Computed values

formula & case & theory & remark & core-level N 1s binding-energy shift (relative to N bonded to C and Mo in gaseous Mo(NtBu)2(NMe2)2) [eV] \\
\hline
hydroxylated α-cristobalite SiO$_{2}$(101) (single silanols, 4.9 OH/nm²) & N atom (in C8H19MoN2O; bonded to C and Mo; accepting an H bond from O) of the adsorbed product of the step O-Mo(NtBu)2(NMe2)* + H2O → O-Mo(NtBu)2(OH)* + HNMe2 (earlier: Mo(NtBu)2(NMe2)2 binds at O-H and loses NMe2 as HNMe2), coverage 0.61 per nm² & HSE06 ΔSCF on r²SCAN+rVV10 geometries & not checked against measurements; the product may have lower forms & 0.88 \\